DFT results

r2SCAN run on Co-for-Si substitutional defect at the coincidence heterointerface between C54 TiSi2(001) and Ti-terminated TiN(111), substituting on the most compressed Si site, one solute atom per 1.38 nm², matched at 7:19 surface cells, rotated by 4.2°, TiN strained by -3.1% and -3.6%, with a the shortest axis and c the longest (remark: not checked against measurements; an idealized interface, with no sites tried inside the TiN; may depend strongly on the coverage; the host has moments that may be an artifact; the interface was relaxed in a higher electronic state) finished: segregation energy E_seg (zero: solute substituting in bulk TiSi2, negative: bound) = -0.31 eV
PBEsol run on substitutional Zn on Ti sites at the (113) twin boundary of C54-TiSi2, 0.72 nm² of boundary area per solute atom, cell axes in order of increasing length a, b, c (remark: not checked against measurements) finished: lowest segregation energy, referenced to a substitutional site in bulk TiSi2 (negative values favour segregation) = -1.64 eV